First-principles data

Compound	System	Theory	Remark	Ea from the adsorbed state [eV]	ETS relative to the separated reactants [eV]
a-HfO₂ with 6.7 F/nm²	reaction Hf(MeCp)2Me(OMe) → Hf(MeCp)2(OMe)* + Me* (Hf(MeCp)2Me(OMe) = methoxo(methyl)bis(methylcyclopentadienyl)hafnium), 1.19 nm² cell	optB88-vdW//r2SCAN+rVV10	r2SCAN+rVV10 missed its lab check on barriers; a lower path may exist; crowded by its periodic images; one patch of a glass that a learned potential made; the slab has a lower form	1.00	-1.02